DFT results

When La<sub>3</sub>Cd<sub>2</sub>Al<sub>7</sub> [R-3m] is calculated with DFT (r2SCAN), the average volume per atom is 22 Å³/atom.
When calcite-type GaBO<sub>3</sub> is calculated with PBE0, the DFT-PBE0 energy gap E<sub>g</sub> is 6.96 eV.
When MnRuO<sub>3</sub> [Pnma] is calculated with r²SCAN+U, the total magnetic moment per atom is 0.6 μB/atom.
When RbNaMoO<sub>4</sub> [P3] is calculated with DFT (r2SCAN), the G is 14.9 GPa and the E-modulus is 38 GPa.
We ran DFT (r2SCAN) on MnFe<sub>2</sub>N<sub>3</sub> [Cmc2<sub>1</sub>] and found that its ΔE<sub>f</sub> is -0.2 eV/atom.
When Cs<sub>3</sub>Pt<sub>2</sub> [R-3c] is calculated with hybrid DFT (HSE06), the theoretical E<sub>gap</sub> is 0.0 eV.
When FeTa<sub>2</sub>S<sub>6</sub> [P-3] is calculated with DFT (r2SCAN), the average volume per atom is 16 Å³/atom.
When Sr2FeOsO6 [P4/m] is calculated with r²SCAN with spin-orbit coupling in second variation, the r2SCAN orbital moment on the atom with the largest magnetic moment is 0.015 μ_B.